r2SCAN+rVV10 predicts that Ge2TaSe4 (P63/mmc) has an enthalpy of formation of -0.52 eV atom⁻¹.

r2SCAN+rVV10 gives SeSi (R$\bar{3}$m, rhombohedral) a calculated density of 4.23 g/cc, an energy above the convex hull of competing phases of 162 meV atom⁻¹, a cohesive energy per atom of 3.98 eV atom⁻¹ and a DOS at the Fermi level of 0.10 per eV per atom.

r2SCAN+rVV10 gives Cu2HgSn2O4 (C2/m) a calculated density of 8.71 g/cc, an energy above the convex hull of competing phases of 76 meV atom⁻¹, a cohesive energy per atom of 4.26 eV atom⁻¹ and a DOS at the Fermi level of 0.10 per eV per atom.

r2SCAN+U gives zirconium vanadium oxide (ZrV$_2$O$_6$) (Pbcn, orthorhombic) a total magnetic moment per atom of 0.22 μ_B/atom.